Calculated properties

Ni₄MoTiSi₉ [Cm], Co dopant on a Ni site (site 4 of 4), 1/12 substitution by r²SCAN+rVV10 => DOS near EF (about ±0.4 eV) 0.352 states/eV per atom